DFT results

crystal  theory  result
K2HgO2(001) [I4/mmm]/SnO2(100) [P42/mnm] junction  r²SCAN+rVV10  work of separation 0.408 J/m²; shortest distance across 2.73 Å; interface dipole -2.88 eV
R-3m As(0001) on Fm-3m Cu(111), fit 2  r²SCAN+rVV10  work of separation 1.43 J/m²; shortest distance across 2.32 Å; contact potential -0.290 eV
Im-3m Na(110) on Fd-3m HfMo2(111)  r²SCAN+rVV10  work of separation 1.56 J/m²; shortest distance across 3.02 Å; contact potential -1.82 eV
As2Te3(001) [C2/m]/Ba2PCl(0001) [R-3m] junction  r²SCAN+rVV10  work of separation 0.217 J/m²; shortest distance across 3.02 Å; interface dipole 0.374 eV